First-principles data

Ti3Os4Si (No. 229) by r²SCAN => bulk modulus 279 GPa
HgBeF4 (No. 141) by r²SCAN => bulk modulus 82 GPa
Na5Ta12N20 (No. 12) by r²SCAN => bulk modulus 167 GPa
CaY3CuAu3Si4 (No. 12) by r²SCAN => bulk modulus 97 GPa
LiMgCdAlS4 (No. 7) by r2SCAN+rVV10 => bulk modulus 55 GPa
HfNb4C3NH (No. 8) by r²SCAN => bulk modulus 262 GPa
Bi6MoO9Cl6 (No. 12) by r2SCAN+D4 => bulk modulus 53 GPa
BaSrGeO4 (No. 19) by r²SCAN => bulk modulus 79 GPa
Zn4In8Se15S (P3m1) by r²SCAN => bulk modulus 37 GPa
KIr2O4 (P21/m) by r²SCAN => bulk modulus 84 GPa
LiYMgSe3 (C2/m) by r2SCAN+rVV10 => bulk modulus 54 GPa
BaAlSiO4F (P21/c) by r²SCAN => bulk modulus 66 GPa
Ti2TaGa2C2 (No. 164) by r²SCAN => bulk modulus 156 GPa
tungsten sulfide selenide (WSeS) (No. 12) by r2SCAN+rVV10 => bulk modulus 55 GPa
Ni2Pd4AgAu3 (No. 51) by r2SCAN+rVV10 => bulk modulus 178 GPa
niobium tetratelluride (NbTe4) (No. 130) by r2SCAN+rVV10 => bulk modulus 42 GPa